| Formula | Space group | System | Functional | Remark | Result |
|---|---|---|---|---|---|
| Ga2Zn4Ag5Cu | Pmm2 | (001) surface | the study of adsorption in HSE06 (starting from r2SCAN's structures) | - | adsorption energy of H by HSE06 0.11 eV; adsorption energy of CO by HSE06 -0.49 eV; adsorption energy of H less that of CO by HSE06 0.60 eV |
| RuCa4O6 | R-3c | (11-20) surface, slab: large | the study of adsorption in HSE06 (starting from r2SCAN's structures) | - | adsorption energy of H by HSE06 -0.74 eV |
| TiAlN2 | P4/mmm | (001) surface | the study of adsorption in HSE06 (starting from r2SCAN's structures) | - | adsorption energy of H by HSE06 -0.68 eV |
| AlW3 | P4/mmm | (110) surface | the study of adsorption in HSE06 (starting from r2SCAN's structures) | - | adsorption energy of H by HSE06 -1.03 eV |
| In2Ni3Ge | P6/mmm | (0001) surface | the study of adsorption in HSE06 (starting from r2SCAN's structures) | - | adsorption energy of H by HSE06 -0.79 eV; adsorption energy of S by HSE06 -1.31 eV; adsorption energy of H less that of S by HSE06 0.52 eV |
| HfScN2 | P4/nmm | (001) surface | the study of adsorption in HSE06 (starting from r2SCAN's structures) | - | adsorption energy of H by HSE06 -0.41 eV |
| Rh2Pt8Si5 | I4/mmm | (001) surface | the study of adsorption in HSE06 (starting from r2SCAN's structures) | - | adsorption energy of H by HSE06 -0.38 eV; adsorption energy of H less that of S by HSE06 0.10 eV |
| IrCu | P4/nmm | (001) surface | the study of adsorption in HSE06 (starting from r2SCAN's structures) | on one of two sides that nearly tie | adsorption energy of H by HSE06 -0.10 eV; adsorption energy of H less that of CO by HSE06 0.81 eV |
| ScBi3S6 | P21/c | (010) surface, slab: large | the study of adsorption in HSE06 (starting from r2SCAN+rVV10's structures) | - | adsorption energy of H by HSE06 0.15 eV |
| MoZn3N4 | Pnma | (100) surface | the study of adsorption in HSE06 (starting from r2SCAN's structures) | - | adsorption energy of H by HSE06 0.13 eV |
| Ti3C2N | P-3m1 | (01-12) surface | the study of adsorption in HSE06 (starting from r2SCAN's structures) | - | adsorption energy of H by HSE06 -0.19 eV |
| AlIn3As4 | P-43m | (100) surface | the study of adsorption in HSE06 (starting from r2SCAN+rVV10's structures) | - | adsorption energy of H by HSE06 0.47 eV |
| ReW5Si12 | Cmme | (100) surface | the study of adsorption in HSE06 (starting from r2SCAN's structures) | on one of two sides that nearly tie | adsorption energy of H by HSE06 -0.67 eV; adsorption energy of Cl by HSE06 -1.27 eV; adsorption energy of H less that of Cl by HSE06 0.59 eV |
| Ba4SiTeSe | I212121 | (001) surface, slab: large | the study of adsorption in HSE06 (starting from r2SCAN+rVV10's structures) | at this coverage | adsorption energy of H by HSE06 -0.41 eV |
| IrSc3S6 | Fdd2 | (100) surface, slab: large | the study of adsorption in HSE06 (starting from r2SCAN+rVV10's structures) | - | adsorption energy of H by HSE06 0.04 eV |
| cadmium aluminum oxide | R-3m | (0001) surface | the study of adsorption in HSE06 (starting from r2SCAN's structures) | - | adsorption energy of H by HSE06 1.52 eV |
| Pt8Ge5As3S8 | P1 | (001) surface | the study of adsorption in HSE06 (starting from r2SCAN's structures) | on one of two sides that nearly tie | adsorption energy of H by HSE06 -0.32 eV; adsorption energy of S by HSE06 0.89 eV; adsorption energy of H less that of S by HSE06 -1.21 eV |
| Sc5Hf5C2N8 | R-3m | (01-120) surface | the study of adsorption in HSE06 (starting from r2SCAN's structures) | - | adsorption energy of H by HSE06 -0.33 eV |